Q: What does derived from first-order quasi-harmonic phonons in HSE06 (with r2SCAN's k-mesh correction) give for Ba3SiO5 (I4/mcm)?
A: The thermoelastic relaxation strength at 300 K (HSE06) is 55.94 parts per thousand.

Q: What does r²SCAN give for wurtzite LiCl?
A: The ε<sub>∞</sub> is 2.39, the lowest optical phonon frequency ω<sub>opt</sub>(Γ) is 75 1/cm, the wavenumber of the highest vibrational mode at the Brillouin zone center with TO–LO splitting is 445 1/cm and the mean wavenumber of the polar vibrational modes is 323 1/cm.
Experiment gives LiCl (Fm-3m) an electronic permittivity of 2.7 (table mostly at 300 K).